Calculated properties

We ran r2SCAN with HSE06 band edges on an interstitial manganese atom in Si (optimal growth conditions for forming the defect) and found that its ΔE_f(q = +2) with the Fermi energy at the VBM is 1.38 eV.